When the (11-20) surface of Ge5SSe2Te2 [R3m] (4.0 Å film) is calculated with PBEsol, the valence band maximum below the vacuum level is 4.7 eV.
We ran PBEsol on a neutral vacant Se site (next to 2 Pb and 4 Sn) in PbSnSe2 [P4/mmm] (supercell size: 32 atoms, reference: pure elements) and found that its E_form is 2.1 eV.
When a neutral native N interstitial in CrTiN2 [P4/mmm] (supercell size: 32 atoms, reference: pure elements) is calculated with rSCAN (remark: doubtful: it includes the strain energy of another functional's geometry), the E_form is 5.9 eV.
When a (11-20)-oriented PdCo surface [P-6m2] (5.3 Å thin film) is calculated with PBEsol, the specific surface energy is 2.1 J/m^2.